First-principles data

formula & case & theory & remark & adsorption energy (negative if bound) [eV] \\
\hline
MeOH adsorbed on amorphous SiO2 with 4.1 OH per nm² & 0.69 intact molecules per nm² & r2SCAN+rVV10 & this method missed its lab check; one small patch, and a learned potential made the glass; the surface is metastable, as it has a lower form & -0.89 \\